DFT-PBEsol run on Cs2CuMnCl6 (I4/mmm), (100) surface, 14.4 Å film finished: WF = 5.76 eV
DFT-HSE06 run on L12 YPd₃(111), 11.7-Å-thick slab finished: WF = 3.99 eV